DFT results

According to optB86b-vdW, neutral Pd on the Na site (Pd_{Na}) in Na2PdC2 (P-3m1, #164) (biaxially strained by -2% in the (0001) plane (ordered-cell indices), supercell of 30 atoms, chemical potentials of the pure elements) has an E_f of 2.4 eV.
At the LDA level, an Y atom occupying a Ca lattice site (Y_{Ca}) in CaLa2S4 (I-42d, #122) (substituted fraction x = 1/4) (remark: doubtful) shows a substitution energy E_sub of 0.2 eV.